ZrTi3O8 [C222], (011) surface by DFT-r2SCAN => surface energy γ 1.0 J m-2
BiAuO3 [Pnma, orthorhombic] by HSE06+D3 => atomic volume 14 Å^3/atom